Formula & Space group & Theory & Result & measured \\
\hline
LaI3 & Cmcm & r2SCAN+rVV10 & energy above hull 0.0 meV/atom; cohesive energy 3.92 eV/atom; density 5.52 g/cm³; formation energy with spin-orbit coupling -1.756 eV/atom & cohesive energy 3.67 eV per atom (heats of formation), density 5.63 g/cm³, formation enthalpy -668.9 kJ/mol (298 K) \\
monoclinic Mn(HSO$_{4}$)$_{2}$ & P2$_{1}$/c, no. 14 & r2SCAN+U & energy above hull 0.0 meV/atom; density 2.63 g/cm³ & density 2.389 g/cm³ (298 K, pycnometry) \\